Compound, Symmetry, System, Functional, Remark, Result
"amorphous Si2N2O with surface concentrations [NH2] = 1.7 nm⁻², [OH] = 3.4 nm⁻² and [NH] = 3.4 nm⁻²", -, "etch step (*NH)2(*O)Si(OH) + HF(g) + HF(g) → (*NH)2SiF(OH) + *OH + HF(g) (HF breaking the Si-O back bond, with a second HF as the proton's relay), at the Si that starts bonded to O at 1.62, O at 1.66, N at 1.70 and N at 1.73 Å, whose 1.66 Å bond breaks, 1.18 nm² cell", HSE06-D3(BJ)//r2SCAN+rVV10, "one patch of a glass that a learned potential made; one site of one small amorphous model; the surface is metastable, as it has a lower form", "calculated E_g of the thin slab before reaction, surface states included 5.19 eV; HOMO level of the slab before the etch step (E_vac = 0) -6.25 eV; LUMO level of the slab before the etch step (E_vac = 0) -1.06 eV; calculated energy gap E_g of the thin slab with its surface states at the transition state 5.26 eV"
CuAl2, I4/mcm, "pair of Mn atoms, each substituting for Cu,, θ phase structure, 96-site supercell, 4.84 Å apart, on lattice sites 4.79 Å apart, sharing 1 host neighbour, antiparallel moments", DFT (r2SCAN), not checked against measurements; the functionals find different magnetic states, E(parallel) − E(this state) 0.043 eV
V2N, P-31m, "B bound to the N vacancy, the lowest of the inequivalent N sites, B next to 6 V, including the vacancy's formation, B taken from B2H6 with release of H2, removed N referred to the pure element", r2SCAN+rVV10 on rescaled r2SCAN geometries, not checked against measurements, solution energy E_sol excluding zero-point energy 2.37 eV; heat of solution with the ZPE correction calculated in r2SCAN 2.06 eV
gaseous SiH3F, -, name: fluorosilane, binary-encounter-Bethe (BEB) theory on G0W0 levels//ωB97X-D3(BJ), this method missed its lab check, maximum total electron ionization cross section σ_max 5.03 Å²